Simulation summary

transition-state theory on rev-vdW-DF2//r²SCAN+rVV10 (no better than guessing on published processes) gives the initial uptake of bis(ethylcyclopentadienyl)ruthenium after the inhibitor 1,2,4-triazole (100 Pa; a full layer wherever it stays) on bare TiN(100) versus amorphous Si3N4 with 4.3 NH2 and 4.3 NH per nm² (precursor at 10 Pa) (remark: this method missed its lab check on sticking probabilities; first steps on ideal surfaces, not a film's selectivity; one patch of a glass that a learned potential made; the slab has a lower form; this approach missed its lab check on selectivity; uptake on Si3N4 is rough; uptake on TiN(100) may be too low) a base-10 logarithm of the TiN(100)-to-Si<sub>3</sub>N<sub>4</sub> uptake rate ratio at 150 °C of -13.7, a base-10 logarithm of the TiN(100)-to-Si<sub>3</sub>N<sub>4</sub> uptake rate ratio at 250 °C of -11.0 and a base-10 logarithm of the TiN(100)-to-Si<sub>3</sub>N<sub>4</sub> uptake rate ratio at 350 °C of -9.1.